Computed values

Calculations on interstitial Ta in Al4Sb3As (P-43m) (an ordered alloy) with r2SCAN+rVV10 yield a tantalum Bader net charge at a total defect charge of +2 of 0.63 e, a tantalum Bader net charge at a total defect charge of +1 of 0.32 e and a tantalum Bader net charge at a total defect charge of 0 of 0.10 e.